At the DFT-r2SCAN level, Ga2GeSe (I-42d) (at 4 GPa) (remark: without LO-TO splitting) shows a highest optical phonon frequency at Γ of 315 cm-1.
According to rVV10, monoclinic I₃Sn (C2/m, No. 12) (remark: without LO-TO splitting) has a highest optical phonon frequency at Γ of 194 cm-1.
At the DFT-HSE06 level, CoB2 (P63/mmc) (on the lattice of RuB2) (remark: without LO-TO splitting) shows a highest optical phonon frequency at Γ of 584 cm-1.
At the DFT-PBEsol level, tetragonal Al₃LaZn (I4̄m2, No. 119) (remark: without LO-TO splitting) shows a highest optical phonon frequency at Γ of 390 cm-1.
According to SevenNet-l3i5 (machine-learned potential), AuCd-type MoPt ((010) plane strained biaxially by -2.4%) (remark: without LO-TO splitting) has a highest optical phonon frequency at Γ of 203 cm-1.
At the rigid-ion Morse (force field) level, orthorhombic O₅Sc₂Ti (Cmc2₁, No. 36) (remark: without LO-TO splitting) shows a highest optical phonon frequency at Γ of 959 cm-1.
According to DFT-r2SCAN, hcp Cd (P6₃/mmc, No. 194) (under uniaxial strain of -0.75% in the [112̄0] direction) (remark: without LO-TO splitting) has a highest optical phonon frequency at Γ of 87 cm-1.
According to DFT-PBEsol, tetragonal Cl₅Cs₂Ga (I4mm, No. 107) (lattice fixed to that of Cs₂InCl₅) (remark: without LO-TO splitting) has a highest optical phonon frequency at Γ of 338 cm-1.
At the MACE-MPA-0+D3(BJ) (machine-learned potential) level, triclinic ordered ZrTa₀.₅Nb₂.₅Se₆ (P1, No. 1) (remark: without LO-TO splitting) shows a highest optical phonon frequency at Γ of 234 cm-1.
According to PET-OMAD-S (machine-learned potential), RhZr2 (I4/mcm) (remark: without LO-TO splitting) has a highest optical phonon frequency at Γ of 201 cm-1.
According to DFT-HSE06, tetragonal IrNiPb₄ (P4/mmm, No. 123) (remark: without LO-TO splitting) has a highest optical phonon frequency at Γ of 127 cm-1.
At the DFT-PBEsol level, orthorhombic Ba₂O₅Tl₂ (Ima2, No. 46) (remark: without LO-TO splitting) shows a highest optical phonon frequency at Γ of 551 cm-1.